Simulation summary

hybrid DFT (HSE06) predicts that a V_O–H complex near the m-HfO2(001)/a-SiO2 interface (6.2 Å into the amorphous SiO2 from interface 1) (remark: one site in one model; this method missed its lab check) has an A_iso(29Si) of the atom with the highest spin population, q = 0 of -1207.2 MHz. r2SCAN+rVV10 gives polar orthorhombic (Pca21) ZrO2 with Y on 12.5% of the cation sites and compensating vacancies on 3.12% of the O sites (clamped to the polar phase's (001) plane at 0% biaxial strain, in its own lowest orientation, one quasi-random Zr28Y4O62 cell) (remark: not checked against measurements; a more distorted form of the stress-free polar phase is lower) an energy above the polar Pca2_1 film of 0.0 meV per formula unit.